compound; space group; theory; cell volume per atom [A^3/atom]
Cd4Te3Se; P-43m; DFT-LDA; 31.6